{"formula": "Ba2SrTeS2", "sg": "Cm", "xc": "HSE06", "energy of mixing from Ba2SrS3 and Ba2SrTe3 in the P-3m1 structure [meV/atom]": 53.48}